Calculated properties

* monoclinic HfO2 (space group P21/c), C on O's site next to La on Hf's site, on the O site with 4 Hf neighbours at a mean 2.20 Å, net spin 0 μB at charge -1 and 1 μB at charge -2, in a metastable form at charge -2: r2SCAN (remark: a lower electronic state was found; the host also self-traps holes; such energies were too low in their lab check) vertical optical emission energy, defect to valence band, charge -2 before capture 1.21 eV